ZrN (Fm-3m), Ca migration by the vacancy mechanism, on Zr's site, paired with a vacancy of Zr by optB86b-vdW on r2SCAN geometries (remark: the same calculation in r2SCAN missed its lab check) -> activation energy of diffusion at a fixed vacancy concentration 4.49 eV
Ni3Si (Pm-3m), vacancy-mediated migration of Rh, substitutional on the Ni site, paired with V_Ni by RPBE on r2SCAN geometries (remark: the same calculation in r2SCAN missed its lab check; an upper bound) -> activation energy of diffusion at a fixed vacancy concentration 0.95 eV
Al3Nb (I4/mmm), vacancy-mediated migration of Zn, substitutional on the Al site, paired with V_Al by PBEsol on r2SCAN geometries (remark: the same calculation in r2SCAN missed its lab check) -> activation energy of diffusion at a fixed vacancy concentration 1.15 eV
NbN (P-6m2), vacancy-mediated migration of Ni, substitutional on the N site, paired with V_N by DFT-r2SCAN (remark: this method missed its lab check) -> activation energy of diffusion at a fixed vacancy concentration 2.01 eV
Al3Ni2 (P-3m1), vacancy-mediated migration of Zr, substitutional on the Al site, paired with V_Al by optB86b-vdW on r2SCAN geometries (remark: the same calculation in r2SCAN missed its lab check; an upper bound) -> activation energy of diffusion at a fixed vacancy concentration 0.42 eV
IrO2 (P42/mnm), Sn migration by the vacancy mechanism, on Ir's site, paired with a vacancy of Ir by RPBE on r2SCAN geometries (remark: the same calculation in r2SCAN missed its lab check; a structure wasn't relaxed in its final electronic state) -> activation energy of diffusion at a fixed vacancy concentration 4.08 eV
Ni2Si (Pnma), vacancy-mediated migration of Cu, Ni sublattice, paired with V_Ni, lattice parameters b < a < c by optB86b-vdW on r2SCAN geometries (remark: the same calculation in r2SCAN missed its lab check) -> activation energy of diffusion at a fixed vacancy concentration 1.07 eV
Ti2CN (I41/amd), vacancy-mediated migration of Pt, ordered-alloy cell, substitutional defect at Ti as a complex with a Ti monovacancy by DFT-r2SCAN (remark: this method missed its lab check) -> activation energy of diffusion at a fixed vacancy concentration 3.17 eV
Al2Pt (Fm-3m), vacancy-mediated migration of Ag, substitutional on the Al site, paired with V_Al by DFT-r2SCAN (remark: this method missed its lab check) -> activation energy of diffusion at a fixed vacancy concentration 0.96 eV
Ti3SiC2 (P63/mmc), vacancy-mediated migration of Sn, substitutional on the Si site, paired with V_Si by optB86b-vdW on r2SCAN geometries (remark: the same calculation in r2SCAN missed its lab check) -> activation energy of diffusion at a fixed vacancy concentration 0.83 eV
ZrC (Fm-3m), Si migration by the vacancy mechanism, on C's site, paired with a vacancy of C by PBEsol on r2SCAN geometries (remark: the same calculation in r2SCAN missed its lab check) -> activation energy of diffusion at a fixed vacancy concentration 2.44 eV
V2AlC (P63/mmc), Ni migration by the vacancy mechanism, on Al's site, paired with a vacancy of Al by DFT-r2SCAN (remark: this method missed its lab check) -> activation energy of diffusion at a fixed vacancy concentration 1.00 eV
Pd2Si (P-62m), vacancy-mediated migration of Os, substitutional on the Pd site, paired with V_Pd by optB86b-vdW on r2SCAN geometries (remark: the same calculation in r2SCAN missed its lab check) -> activation energy of diffusion at a fixed vacancy concentration 1.31 eV
OsAl (Pm-3m), K migration by the vacancy mechanism, on Al's site, paired with a vacancy of Al by PBEsol on r2SCAN geometries (remark: the same calculation in r2SCAN missed its lab check) -> activation energy of diffusion at a fixed vacancy concentration 2.27 eV
NiSi2 (Fm-3m), Ga migration by the vacancy mechanism, on Si's site, paired with a vacancy of Si by PBEsol on r2SCAN geometries (remark: the same calculation in r2SCAN missed its lab check; an upper bound) -> activation energy of diffusion at a fixed vacancy concentration 1.32 eV
ZrSi2 (Cmcm), vacancy-mediated migration of Pt, substitutional on the Zr site, bound to V_Zr, lattice parameters c < a < b by optB86b-vdW on r2SCAN geometries (remark: the same calculation in r2SCAN missed its lab check) -> activation energy of diffusion at a fixed vacancy concentration 3.33 eV
Ta2AlC (P63/mmc), In migration by the vacancy mechanism, on Al's site, paired with a vacancy of Al by RPBE on r2SCAN geometries (remark: the same calculation in r2SCAN missed its lab check) -> activation energy of diffusion at a fixed vacancy concentration 0.52 eV
AlRu (Pm-3m), vacancy-mediated migration of Bi, substitutional on the Al site, paired with V_Al by optB86b-vdW on r2SCAN geometries (remark: the same calculation in r2SCAN missed its lab check; a structure wasn't relaxed in its final electronic state; an upper bound; the vacancy wasn't relaxed in its final electronic state) -> activation energy of diffusion at a fixed vacancy concentration 2.66 eV